Calculated properties

Formula	System	Method	Remark	Result
β-Si₃N₄(0001) (6.0 NH₂/nm², 6.0 NH/nm²)	C atom (in a molecule with no bond to the surface; bonded to 3 C and Ru; one of 3 alike) of intact adsorbed (2,4-dimethylpentadienyl)(ethylcyclopentadienyl)ruthenium, adsorption density 0.67 nm⁻²	r²SCAN+rVV10	-	shortest bond length C-C 1.43 Å; longest bond length C-C 1.50 Å; bond length C-Ru 2.16 Å; height above the adsorbate-free surface's top heavy atom 4.5 Å
α-cristobalite-phase SiO₂(101) with 4.9 surface Si-H species per nm²	C atom (in C5H9O2; bonded to 2 C and O) of reacted acetylacetone (enol) (turned into C5H9O2 (with H from the slab, on Si)), adsorption density 0.61 nm⁻²	r²SCAN+rVV10	other products may be lower	shortest bond length C-C 1.34 Å; longest bond length C-C 1.49 Å; bond length C-O 1.36 Å; height above the adsorbate-free surface's top heavy atom 3.3 Å